Crystal & Space group & System & Method & Remark & Isotropic hyperfine coupling constant of ⁶⁷Zn [MHz] & Zn-67 anisotropic HFCC A$_{dip}$ (A∥ = A$_{iso}$ + 2A_dip) [MHz] \\
\hline
zincite (ZnO) & - & vacancy–Cu defect pair (v$_{Zn}$–Cu$_{Zn}$), charge -1, spin 1, about Cs symmetry, nucleus: Zn with 4 O at 1.95 to 2.03 Å, 3.22 Å from the atom with the most spin, mean of 2 alike & r2SCAN on HSE06 geometries & the isotropic part lacks core polarization & -3.51 & -0.59 \\
InGaZnO4 & P2/m & vacancy of O next to a vacancy of Zn, Ga and Zn ordered in rows, charge +1, spin 1/2, on the O site with 2 Ga and 2 Zn at a mean 1.99 Å, about C1 symmetry, nucleus: Zn with 4 O at 1.96 to 2.03 Å, 4.41 Å from the atom with the most spin & HSE06 & the isotropic part lacks core polarization & -2.82 & 0.38 \\